sulfur diffusion in the Cu lattice
functional: r2SCAN+rVV10
remark: the same calculation in r2SCAN missed its lab check
migration barrier of the S_Cu–V_Cu complex: 0.77 eV

rutile SnO₂(110), hydroxylated with 4.7 terminal OH/nm² and 4.7 bridging OH/nm², reaction O-GaEt2* + H2O → O-GaEt(OH)* + C2H6 (co-reactant's ligand exchange; following O-H* + GaEt3 → O-GaEt2* + C2H6; the grafted Ga is bonded to one O and one OH of the surface), 1.29 nm² supercell
functional: transition-state theory on RPBE//r2SCAN+rVV10
remark: r2SCAN+rVV10 missed its lab check on barriers; sensitive to the slab's thickness
log10 of the rate coefficient in s⁻¹ for crossing the barrier out of the adsorbed state at 300 °C: 1.3
log10 of the rate coefficient in s⁻¹ for crossing the barrier out of the adsorbed state at 400 °C: 2.9

sapphire (Al₂O₃), Ni_Al, charge -2, spin 1/2, about C1 symmetry, nucleus: O with 3 Al at 1.78 to 1.87 Å, 2.37 Å from the atom with the most spin
functional: DFT-HSE06
principal component of A(¹⁷O) with the smallest absolute value: -2.14 MHz
intermediate-magnitude principal value of the ¹⁷O hyperfine tensor: -2.24 MHz
largest-magnitude principal value of the ¹⁷O hyperfine tensor: -7.32 MHz
core-polarization contribution to the ¹⁷O isotropic hyperfine coupling constant: 0.75 MHz

Ga solute atom at the [11̄0]-axis Σ11 symmetric tilt CSL boundary on the (113) plane of fcc Al, solute coverage of one atom per 0.93 nm²
functional: DFT-r2SCAN
remark: not checked against measurements
free surface segregation energy E_seg (bulk Al substitutional reference, most stable site on either fracture surface, exothermic negative): -0.46 eV

MoTe2 (P63/mmc), cleavage on the (0001) plane, 2H polytype
functional: r2SCAN+rVV10
remark: this method missed its lab check; leaves out plastic flow and lattice trapping
ideally brittle (Griffith) mode I toughness, minimised over crack front orientation: 0.131 MPa m^0.5
mode I critical stress intensity factor from the Griffith criterion, maximized over crack-front directions: 0.132 MPa m^0.5

Pd₂Al₃ (P3̄m1, no. 164), free-standing (101̄0) slab, 1.17 nm thick,, 10-atomic-layer slab, Al termination on both surfaces, 300 K, current ∥ [0001]
functional: PBEsol + non-self-consistent spin-orbit coupling on rescaled r2SCAN geometries
remark: not checked against measurements
ballistic conductance per unit width: 5.16 G₀/nm
conductance per unit cross-section in the ballistic limit: 0.343 ×10¹⁵ S/m²
bulk-normalized ballistic conductance per area: 0.764
CRTA conductivity divided by the bulk value at identical τ: 0.616

Si-segregated Ir(111)/TiN(001) coincidence interface, one solute atom per 1.02 nm², with TiN strained 3.6% and 0.3% to fit a 16:11 surface-cell match at 4.3° rotation
functional: DFT-r2SCAN
remark: this method missed its lab check; an idealized interface, with no sites tried inside the TiN
solute-induced change in the work of separation per solute atom in the Rice-Wang model, solute on the TiN side after fracture (negative = embrittling): 1.68 eV
change in work of separation per unit area, solute on the TiN fracture surface: 0.26 J/m^2

SiO₂(101) surface (α-cristobalite) bearing 4.9 OH/nm² as single silanols, reaction O-Cr(C5H5)* + H2O → O-Cr(OH)* + CpH (co-reactant's ligand exchange; following O-H* + CrCp2 → O-Cr(C5H5)* + CpH; the grafted Cr is bonded to one O and one OH of the surface), 1.63 nm² supercell
functional: rev-vdW-DF2//r2SCAN+rVV10
remark: not checked against measurements
adsorption energy before reaction (negative if bound): -0.82 eV
energy of the separated products relative to the separated reactants: 0.66 eV
product-complex energy relative to the separated reactants (products adsorbed, not yet desorbed): -0.52 eV
desorption energy of the volatile product: 1.18 eV

In₂O₃ (amorphous), In atom (neighbours O at 2.10, 2.12, 2.16 and 2.21 Å; H at 1.90 Å; nearest metal In at 3.28 Å; 1.9 Å from the defect) at interstitial H (charge -1; as H on metal; nearest metals In at 1.9 Å, In at 2.0 Å, In at 2.8 Å, In at 3.0 Å and In at 3.3 Å)
functional: LAK on r2SCAN geometries
remark: such values missed their lab check, which had only other elements; a learned potential made the glass; usually not the lowest form at this charge; the sign means little, as η is near 1
¹¹⁵In C_Q: -172 MHz
ηQ: 0.99

(0001) face of beta-Si₃N₄ carrying 6.0 NH₂ sites and 6.0 NH sites per nm², band of the bend of NH bonded to two Si (the higher in wavenumber of 2 such; 3 modes per cell) at the reacting site before the step N-H* + HfBr4 → N-HfBr3* + HBr, 1.5 nm² surface cell
functional: DFT-PBEsol
remark: such values missed their lab check in r2SCAN+rVV10
harmonic band position averaged over modes with intensities as weights: 1191 1/cm

Bi diffusion along the Σ11 (113)[11̄0] symmetric tilt grain boundary in fcc Rh
functional: DFT-r2SCAN
remark: this method missed its lab check
solute segregation energy from the preferred site in bulk rhodium (negative for binding): -0.51 eV

zinc-blende InP (F-43m), S on P's site next to a vacancy of In, charge -2
functional: DFT-r2SCAN
P Bader charge averaged over 3 atoms located 2.9 Å from the center of the defect: -0.66 e
In Bader charge averaged over 3 atoms located 3.2 Å from the center of the defect: 0.90 e
In Bader charge averaged over 2 atoms located 4.2 Å from the center of the defect: 0.79 e
In Bader charge averaged over 4 atoms located 4.3 Å from the center of the defect: 0.79 e
In Bader charge averaged over 3 atoms located 5.1 Å from the center of the defect: 0.79 e

Dy2O3 (Ia-3), Be on Dy's site, on the 8a site with 6 O neighbours at a mean 2.28 Å
functional: r2SCAN with HSE06 band edges + a polaron self-interaction correction
remark: the host's gap may be too narrow; the carriers probably lie mostly on the host's atoms; this method missed its lab check; 4f levels left out
acceptor ionization energy (-/0): 1.48 eV
(-/0) CTL below the CBM: 3.97 eV

vacancy-compensated, anion-doped Pca2₁ Hf₀.₅Zr₀.₅O₂ with N on 3.12% of anion sites and 1.56% of O sites empty, epitaxially strained to the (001) plane of the polar phase at 0% biaxial strain, in its own lowest-energy orientation, single Hf₁₆Zr₁₆O₆₁N₂ SQS
functional: r2SCAN+rVV10
unit-cell volume per cation site: 33.61 Å³
σ∥ (mean in-plane stress, tensile positive): 0.0 GPa

gas-phase insertion pathway from GeH₄ + SiHCl to GeH₃SiH₂Cl
functional: r2SCAN-D4//ωB97X-D3(BJ)
enthalpy change of the reaction at 298 K: -216.1 kJ/mol

Ti (P6₃/mmc, no. 194), vacancy-mediated Li diffusion, substituting for Ti, as a complex with a vacant Ti site
functional: optB86b-vdW on r2SCAN geometries
remark: the same calculation in r2SCAN missed its lab check on differences between solutes; a structure wasn't relaxed in its final electronic state
diffusion activation energy at the equilibrium vacancy concentration: 2.58 eV
extrinsic diffusion activation energy (fixed vacancy concentration): 0.40 eV